DFT results

PrLi3Sb2 (#164)
functional: r2SCAN+rVV10
formation energy: -0.99 eV/atom

Ni2BaF7 (#166)
functional: r2SCAN+U
density: 4.67 g/cm³
energy above competing phases: 52 meV/atom

V2MgCaO4 (#166)
functional: DFT (r2SCAN)
volume: 10.5 Å³/atom

Ba4Co6O13 (I-43m)
functional: r2SCAN+U
largest atomic moment: 2.73 μB
magnetisation: 0.00 T
lead of parallel spins over the best other order: -272 meV per magnetic atom

NaGaTe2 (I4/mcm)
functional: DFT (r2SCAN)
formation energy: -0.72 eV/atom

Ti2MgI6 (#166)
functional: r2SCAN+rVV10
remark: the magnetic order is undecided
largest atomic moment: 1.60 μB
magnetisation: 0.00 T

ZnIr5Mg2B2 (#127)
functional: DFT (PBE)
calculated band gap: 0.00 eV

Pb3Pd9Na8 (#35)
functional: DFT (r2SCAN)
density: 7.07 g/cm³
cohesive energy: 2.93 eV/atom
states at Fermi level: 0.357 per eV per atom

OsRu2PaB(111) surface (#123)
functional: DFT (r2SCAN)
surface energy: 2.56 J/m2

Be2Tl2NaCsF8 (#164)
functional: hybrid DFT (HSE06)
volume: 16.3 Å³/atom

Co2Rb3O5 (#8)
functional: r2SCAN+U
largest atomic moment: 2.86 μB
magnetisation: 0.00 T
lead of parallel spins over the best other order: -124 meV per magnetic atom

AlMnLa (#129)
functional: DFT (r2SCAN)
volume: 24.8 Å³/atom